formula, symmetry, method, states at the Fermi level per eV per atom of its element (Mn 3d), states at the Fermi level per eV per atom of its element (Al 3p), states at the Fermi level per eV per atom of its element (S 3p)
MgMnAlS4, Imma, DFT (r2SCAN), 0.47, 0.009, 0.24